Calculated properties

r2SCAN with half a core hole run on amorphous InGaZnO4, O atom (neighbours Ga at 1.85 Å (which has 4 O), Zn at 1.99 Å (4 O), Zn at 2.00 Å (4 O), In at 2.44 Å (5 O); 1.94 Å from the defect) at an O vacancy (charge +2; the missing O was bonded to 1 In and 2 Zn; nearest metals Zn at 2.0 Å, In at 2.2 Å, Zn at 2.4 Å, Ga at 2.7 Å and Ga at 2.7 Å) (remark: such values missed their lab check; a learned potential made the glass) finished: shift of the onset of the O K-edge absorption (relative to the same atom without the defect) = -0.22 eV, shift of the centroid of the O K-edge absorption (relative to the same atom without the defect) = -0.05 eV